DFT results

* AlF overlayer on Rh(100), 1.16 nm² cell: rev-vdW-DF2 work function (0.9 per nm²) 5.87 eV, mean Bader charge per adsorbate (0.9 per nm²) 1.12 e, work function (3.4 per nm²) 5.22 eV, mean Bader charge per adsorbate (3.4 per nm²) 1.18 e, work function (6.9 per nm²) 5.21 eV, mean Bader charge per adsorbate (6.9 per nm²) 1.21 e
* zinc-blende GaAs, complex formed by arsenic-site nitrogen and arsenic-site oxygen, charge +1, Cs symmetry, local vibrational mode: the 3rd highest of 6, shared by the defect's N and O: DFT-r2SCAN isotope shift of the harmonic wavenumber (¹⁵N in place of ¹⁴N at the defect's N) -2.6 cm-1, isotope shift of the harmonic wavenumber (¹⁸O in place of ¹⁶O at the defect's O) -5.1 cm-1
* a single C adatom on bare CoSi2(111), ending in a Si-Co-Si trilayer: transition-state theory on RPBE with r²SCAN+rVV10's prefactor (remark: the same calculation in r2SCAN+rVV10 missed its lab check on barriers) rate per path of hopping in the easiest direction (25 °C) 17 s⁻¹, rate per path of hopping in the easiest direction (100 °C) 3900 s⁻¹, rate per path of hopping in the easiest direction (250 °C) 1.9e+06 s⁻¹, rate per path of hopping in the easiest direction (400 °C) 5.9e+07 s⁻¹
* Co interstitial in a-Zr2Al2O7, charge 0, mean over cells: DFT-r2SCAN (remark: a learned potential made the glass; charge or spin leaves the guest in some cells) Bader charge of Co (at the transition state of migration) 0.69 e, net spin moment (at the transition state of migration) 2 μB, distance from Co to its nearest atom (at the transition state of migration) 1.90 Å, strain energy of the glass (at the transition state of migration) 3.35 eV
* orthorhombic antipolar polymorph of Hf0.5Zr0.5O2 with Pbca symmetry, clamped to the polar phase's (011) plane at +2% biaxial strain, in its own lowest orientation, one quasi-random Hf16Zr16O64 cell: HSE06 on r²SCAN+rVV10 geometries (remark: not checked against measurements) theoretical band gap 5.54 eV
* amorphous Ga2O3, O atom (bonded to 3 Ga; 3.44 Å from the defect) at an O vacancy (charge +2; the missing O was bonded to 3 Ga; nearest metals Ga at 1.9 Å, Ga at 2.4 Å, Ga at 2.7 Å, Ga at 3.0 Å and Ga at 3.2 Å): DFT-r2SCAN (remark: such values missed their lab check; a learned potential made the glass) quadrupole coupling C_Q of ¹⁷O 6.03 MHz, field-gradient asymmetry η 0.53
* acetylacetone (enol) adsorbed on hydroxylated monoclinic ZrO2(-111), with 2.3 terminal OH, 2.3 bridging OH and 2.3 H2O per nm², coverage 0.75 per nm², intact: r²SCAN+rVV10 (remark: at best metastable, as a reacted form is lower in r2SCAN+rVV10) net Bader charge on the adsorbate 0.05 e, vacuum level shift on adsorption -1.05 eV
* the reaction IrF6* → IrF5* + F* on Ir(211) precovered with 7.3 NH per nm², 1.09 nm² cell: RPBE//rev-vdW-DF2 (remark: the layer rearranges into a higher form than its reference, and a lower one may exist; the clean surface's value is doubtful) energy of the transition state less that on the clean surface, both relative to the gas 1.14 eV
* an adlayer of atomic C on Al-terminated D023-ZrAl3(110), 1.47 nm² cell: RPBE//rev-vdW-DF2 (remark: not checked against measurements) mean formation energy per adsorbate (0.7 per nm², against CH4(g) and H2(g)) 2.42 eV
* monoclinic HfO2, complex formed by hafnium-site strontium and hafnium-site tantalum, charge -1: DFT-r2SCAN Bader charge of O (one atom 1.3 Å from the defect's centre) -1.24 e, Bader charge of O (one atom 1.4 Å from the defect's centre) -1.22 e, Bader charge of O (one atom 2.4 Å from the defect's centre) -1.26 e, Bader charge of O (one atom 2.7 Å from the defect's centre, the lower in value of 2 sorts there) -1.35 e, Bader charge of O (one atom 2.7 Å from the defect's centre, the higher in value of 2 sorts there) -1.28 e, Bader charge of O (one atom 2.8 Å from the defect's centre) -1.33 e
* amorphous InGaZnO4, H atom (neighbours In at 1.71 Å (which has 5 O); nearest O at 2.49 and 2.53 Å) at an O vacancy holding one H (charge -1; as H on metal; the missing O was bonded to 1 In and 2 Ga; nearest metals Ga at 1.7 Å, Ga at 1.8 Å, In at 2.4 Å, Zn at 2.8 Å and Zn at 3.2 Å): DFT-r2SCAN (remark: such values missed their lab check, which had only other elements; a learned potential made the glass; metals trap two of the electrons, and in HSE06 such forms are almost never as stable as charge +1) quadrupole coupling C_Q of ²H 0.062 MHz, field-gradient asymmetry η 0.13
* rutile SnO2 (space group P42/mnm), complex formed by tin-site aluminum and tin-site antimony, charge +1, spin 1/2, about C1 symmetry, nucleus: Al with 6 O at 1.85 to 2.12 Å, part of the defect, 2.12 Å from the atom with the most spin: PBEsol on HSE06 geometries (remark: the isotropic part lacks core polarization) isotropic ²⁷Al hyperfine coupling a -12.2 MHz, axial ²⁷Al hyperfine coupling b (A∥ = a + 2b) 0.37 MHz